Calculated properties

When a Si atom (bonded to 1 O at 1.65 Å and 3 Si at 2.32 to 2.41 Å; 4.0 Å from the defect's centre; 2.7 Å into the Si from the interface) at a regular Si-Si bond with added H (charge -1; 1.6 Å into the Si from the interface) in a stack of model structure 2 for the SiO₂-on-Si(001) system is calculated with PBEsol ΔSCF on HSE06 geometries (remark: atoms' shifts narrowly missed their lab check; one small model of the interface; the frozen core made Si's shifts 12% too large in test molecules), the defect-induced shift in the Si 2p binding energy of the same atom is -0.61 eV, the Si 2p chemical shift due to initial-state effects, relative to the same atom in the defect-free system is -0.65 eV and the contribution of final-state screening to the silicon 2p XPS shift compared with the same atom without the defect is 0.04 eV.